Calculated properties

crystal & space group & system & functional & remark & result \\
\hline
monoclinic ordered BeZnS₁.₅Se₀.₅ & Pm & - & PBEsol & - & static dielectric constant 8.6 \\
orthorhombic TaNb₂Mn & Immm & - & MACE-MPA-0 (machine-learned potential) & - & bulk modulus 213 GPa \\
Ga4S4TeSe & Imm2 & - & PBEsol & - & volume 24.7 Å³ per atom \\
tetragonal BaSrPt & I4mm & lattice parameters set to BaSrCu values & WC & - & density of states within about 0.2 eV of the Fermi level 0.641 states/eV per atom \\
AlGa3S4Te2 & Cm & - & HSE06 & - & volume 26.1 Å³ per atom \\
Cd5ZnSe3Te3 & P3m1 & - & r²SCAN & without LO-TO splitting & highest zone-center phonon 216 cm⁻¹ \\
orthorhombic AgAlSTe & I2₁2₁2₁ & lattice parameters set to AgGaSTe values & GW (G0W0@HSE06) & - & calculated smallest direct gap 2.403 eV \\
tetragonal SrVNO₂ & P4mm & - & PBEsol+U & doubtful & electron effective mass 0.66 electron masses \\
cubic LiHfCu₄ & F4̄3m & - & r²SCAN & - & density of states within about 0.2 eV of the Fermi level 0.533 states/eV per atom \\
trigonal In₇Zn₂ & P3̄1m & - & HSE06 & - & calculated band gap 0.00 eV \\
orthorhombic Zr₃Ru₆SnGe₂ & Immm & - & PBEsol & - & volume 15.4 Å³ per atom \\
hexagonal CsScS₂ & P6₃/mmc & pressure: 1.5 GPa & r2SCAN+D3(BJ)-ATM & - & lowest optical phonon at the zone centre (negative if imaginary) 52.79 cm⁻¹; mean electronic relative permittivity 5.446; long-wavelength refractive index (mean over directions) 2.334; birefringence (extraordinary less ordinary index) -0.188 \\